First-principles data

Crystal; Case; Functional; Remark; Result
reaction Zr(MeCp)2(CH3)* → Zr(MeCp)(CH3)* + (MeCp)* on Si-terminated ZrSi2(021) (axes c < a < b); -; optB88-vdW//rev-vdW-DF2; this method puts whole depositions too far uphill; energy change of the surface reaction, each species adsorbed on its own -0.31 eV
dissociation of adsorbed RuCl(CO)2 into adsorbed Ru(CO)2 and Cl on the Al/Ru-terminated RuAl(110) surface; -; RPBE//rev-vdW-DF2; this method puts whole depositions too far uphill; energy change of the surface reaction, each species adsorbed on its own 0.08 eV
surface reaction CH3CH2CH3* → CH3CHCH3* + H* over θ-CuAl2(101) (Al/Cu termination); -; optB88-vdW//rev-vdW-DF2; not checked against measurements; energy change of the surface reaction, each species adsorbed on its own 0.23 eV
α-quartz SiO2(0001) with 9.7 × 10¹⁴ F atoms/cm²; etch step (*O)2SiF2 + HF(g) + NH3(g) → (*O)SiF3 + *OH + NH3(g) (HF breaking the Si-O back bond, with NH3 as the proton's relay), 1.44 nm² surface cell; HSE06-D3(BJ)//r2SCAN+rVV10 with a CCSD(T) cluster correction; not checked against measurements; "reaction energy ΔEr (free reactants → free products) 0.03 eV; reaction energy from separated reactants to adsorbed products -0.57 eV"